{"formula": "InGaZnO4 (amorphous, quench rate = 3 K/ps)", "case": "Zn atom (neighbours O at 1.90, 1.93 and 2.04 Å; H at 1.71 Å; nearest metal Zn at 2.79 Å; 1.71 Å from the defect) at interstitial H (charge 0; as H on metal; nearest metals Zn at 1.7 Å, Zn at 1.7 Å, Ga at 2.8 Å, In at 3.1 Å and In at 3.2 Å)", "xc": "r2SCAN meta-GGA", "remark": "a learned potential made the glass; the structure isn't a minimum in HSE06; the isotropic part lacks core polarization; this form is never the stable one in HSE06", "isotropic value of the ⁶⁷Zn hyperfine A tensor [MHz]": 1.1, "principal ⁶⁷Zn hyperfine coupling constant of smallest magnitude [MHz]": -0.9, "⁶⁷Zn hyperfine tensor eigenvalue of second-largest magnitude [MHz]": -11.3, "⁶⁷Zn HFC tensor principal value of greatest magnitude [MHz]": 15.4}